First-principles data

Compound; Symmetry; Case; Theory; Frequency ω at which the normalized cumulative κL reaches 50% [cm⁻¹]; Frequency ω at which the normalized cumulative κL reaches 90% [cm⁻¹]
thorium tritelluride; No. 11; T = 300 K; r2SCAN+rVV10; 28; 66
BaUO4; Pbcm; at 600 K; r2SCAN; 61; 491